Computed values

Calculations on Sc6As5Se (C2/m) with r2SCAN+rVV10+SOC yield a theoretical bandgap energy of 0.00 eV.
With r2SCAN, we obtain for K substituting for La (site 1 of 2) in La6Sb5Se (C2/m) (1 in 18) an a of 7.985 Å, a unit-cell edge length b of 13.82 Å, a lattice constant c of 7.976 Å, a ⟨d⟩ from the doped site to its 6 NNs of 3.376 Å and a volume change per atom of 1.155 %.
Calculations on a cobalt atom occupying a platinum lattice site (Co(Pt)) in PtCuPS2 (Cmc21) (1 out of 6) with rev-vdW-DF2 yield a theoretical ε(lowest unoccupied) − ε(highest occupied) of 0.000 eV.
Calculations on La2Rh4AlGe3 (P-4m2) with vdW-DF3-opt1 yield a density of electronic states g(E) within roughly 0.4 eV on either side of the Fermi level of 0.652 states/eV per atom.
Calculations on the neutral cadmium self-interstitial (Cd(i)) in Mg2CdZn4O7 (Cm) (supercell size: 28 atoms) with HSE12s yield a theoretical widest band gap in the vicinity of the Fermi level of 2.281 eV and a theoretical ε(lowest unoccupied) − ε(highest occupied) of 2.281 eV.
With r2SCAN, we obtain for Mn substituting for Fe in Mg2FeTaO6 (R3) (1 in 4) (remark: not the ground state) a theoretical widest band gap in the vicinity of the Fermi level of 0.779 eV and a theoretical ε(lowest unoccupied) − ε(highest occupied) of 0.657 eV.
Calculations on the Sr2ZnNAs(100) surface (P21/m) (slab thickness = 19.5 Å) with PBEsol+U (remark: doubtful: it includes the strain energy of another functional's geometry) yield a surface energy σ of 0.63 J/m2.
With MS-PBEl, we obtain for the WMoSi2(110) surface (P4mm) (slab thickness = 8.9 Å) an electron work function of 4.39 eV.
Calculations on the (010) surface of CaP4 (P21/c) (7.7 Å film) with PET-OMAD-S+D3(BJ) (machine-learned potential) yield a surface energy σ of 1.14 J/m2.
With HSE06, we obtain for the (100) surface of B3N2P (I-4m2) (5.5 Å film) an EA of 3.99 eV.
With r2SCAN, we obtain for Hf3V3Ag4 (Amm2) a crystal density of 10.73 g/cm3, an average nearest-neighbor distance of 2.757 Å, an a of 4.608 Å, a unit-cell edge length b of 4.610 Å, a lattice constant c of 16.31 Å and an average distance between V and its 8 nearest neighbours of 2.769 Å.
Calculations on WMoS3Te (Pm) with GW (G0W0 from PBE) yield a theoretical direct gap E_g,dir of 1.655 eV.
With AM05+SOC, we obtain for Sc4ZrTaCo6 (I4/mmm) a magnetic moment per atom of 0.21 Bohr magnetons per atom.
With HSE03, we obtain for a (111)-cut slab of EuPd3 (thickness ≈ 7 Å, Sc substituted for the outermost Eu) a theoretical bandgap energy of 0.00 eV.
Calculations on NbAu4Ag (P4/mmm) with HSE06 yield a density of electronic states g(E) within roughly 0.2 eV on either side of the Fermi level of 0.390 states/eV per atom.
With PBEsol, we obtain for a neutral tellurium-site vacancy (V(Te)) (site 8 of 8) in CdZn7Te8 (P3m1) (supercell size: 48 atoms, reference: pure elements) a formation energy of 3.06 eV.
Calculations on the HfWO4(110) surface (I41md) (slab thickness = 7.2 Å) with r2SCAN+D3(BJ)-ATM yield an ionization potential of 4.22 eV.
With SCAN+rVV10, we obtain for an isolated sheet of Ga2TeS (P63mc) (layer count 1) (remark: doubtful) an ionization potential of 4.97 eV.
Calculations on the Ir4Ni5(110) surface (I4/mmm) (slab thickness = 5.5 Å) with PET-OMat-S (machine-learned potential) yield a surface energy σ of 2.52 J/m2.
With r2SCAN, we obtain for the (10-10) surface of Zr3RhCo2Ga3 (P-62m) (6.0 Å film) a density of electronic states g(E) within roughly 0.2 eV on either side of the Fermi level of 1.079 states/eV per atom.
With r2SCAN+D3(BJ), we obtain for Ag2GaAl4 (R-3m) (remark: doubtful) a density of electronic states g(E) within roughly 0.2 eV on either side of the Fermi level of 0.297 states/eV per atom.
Calculations on the SrAgAl2Si(010) surface (Imm2) (slab thickness = 4.4 Å) with v2-sregTM yield an electron work function of 3.53 eV.
With HISS, we obtain for BaAu4Bi (F-43m) a density of electronic states g(E) within roughly 0.4 eV on either side of the Fermi level of 0.243 states/eV per atom, a Voigt–Reuss–Hill shear modulus of 24.28 GPa, an isotropic Young's modulus in the Voigt–Reuss–Hill (VRH) scheme of 66.46 GPa, a C11 of 112.0 GPa, a C12 of 70.79 GPa and a C44 of 27.10 GPa.
With r2SCAN, we obtain for a molybdenum atom occupying a vanadium lattice site (Mo(V)) (site 1 of 2) in Ta2NbV2N5 (P3m1) (1 out of 8) an a of 2.880 Å, a lattice constant c of 13.96 Å, a ⟨d⟩ from the doped site to its 6 NNs of 2.137 Å and a volume change per atom of 0.679 %.
With TPSS, we obtain for Ti4P5 (I4/m) a formation energy from the elements of -0.95 eV atom⁻¹.
With PBEsol, we obtain for a lithium atom occupying a tin lattice site (Li(Sn)) in hexagonal Ni3Sn (1 out of 6) a density of electronic states g(E) within roughly 0.4 eV on either side of the Fermi level of 1.099 states/eV per atom.
With BEEF-vdW, we obtain for a cobalt atom occupying a platinum lattice site (Co(Pt)) (4-fold site) in Ca2TiPt3Si4 (C222) (1 out of 9) (remark: doubtful: it includes the strain energy of another functional's geometry) a ΔE_sub of 1.65 eV.
Calculations on an isolated sheet of ZrSnS3Se (Pmn21) (layer count 1) with rMS-RPBEl yield a theoretical bandgap energy of 0.42 eV.
With r2SCAN, we obtain for a neutral Rb vacancy (site 1 of 2) in Rb2Mo3As3 (P-6m2) (32-atom cell) a density of electronic states g(E) within roughly 0.4 eV on either side of the Fermi level of 0.573 states/eV per atom.
Calculations on the MgBe2Zn2S5(11-20) surface (R3m) (slab thickness = 7.3 Å) with HSE06 yield an EA of 2.75 eV.
With r2SCAN, we obtain for a neutral sulfur-site vacancy (V(S)) in Cs3RbS2 (P-4m2) (supercell size: 24 atoms) a mean radial displacement of the defect's first coordination shell (positive outward) of 0.156 Å and a largest displacement of a host atom of 0.237 Å.
Calculations on a magnesium atom occupying a bismuth lattice site (Mg(Bi)) (next to 3 S and 3 Te) in Bi3Sb3S4Te5 (P1) (1 out of 6) with r2SCAN+D3(BJ) yield a ΔE_sub of -1.50 eV.